Q: What does PBEsol give for a trigonal CaCu₂S₂(112̄0) slab in No. 164 (7.7-Å-thick slab)?
A: The surface energy is 0.7 J/m2.

Task: estimate the r²SCAN result for a tetragonal Tl₂ZnF₄(100) slab in No. 139 (4.1-Å-thick slab).
Answer: surface energy 0.3 J/m2